DFT results

Compound & Space group & Case & Theory & Surface energy [J/m²] \\
\hline
(11-21) Ge2Sb2S5 surface & P-3m1 & top layer S, then Ge & r²SCAN+rVV10 & 0.3 \\
RhAu2Zn3 & P4/mmm & (100) surface, ending in half a plane of Zn over RhAu2 & DFT-r2SCAN & 1.4 \\